Simulation summary

With PBEsol on HSE06 geometries, we obtain for Hg substituting for Al in aluminum nitride (charge +1, spin 1, about Cs symmetry, nucleus: Al with 4 N at 1.87 to 1.90 Å, 3.84 Å from the atom with the most spin, mean of 2 alike) (remark: the isotropic part lacks core polarization) an isotropic component of the aluminum-27 hyperfine interaction of -2.24 MHz and an axial part b of the aluminum-27 hyperfine interaction (A∥ = A_iso + 2b) of 0.66 MHz.